Simulation summary

Task: estimate the LDA (VWN) result for tetragonal CdI$_{2}$ (P4$_{2}$/nmc, tetragonal).
Answer: computed bandgap 1.85 eV
In experiments on CdI2 (phase not stated), the band gap is 3.1 eV (bulk).

Task: estimate the LAK result for AlTa$_{3}$C$_{2}$ MAX phase (+2.4% biaxial strain in the (0001) plane).
Answer: computed bandgap 0.00 eV